Computed values

At the DFT-r2SCAN level, Bi2 Ca1 Mn1 in P4/nmm (remark: not the ground state) shows a total magnetic moment per atom of 1.04 μ_B/atom.